Computed values

We ran PBE on SrCaPb$_{6}$ [P4/mmm] and found that its energy of mixing from SrPb3 and CaPb3 in the Pm-3m structure is 0.136 meV/atom.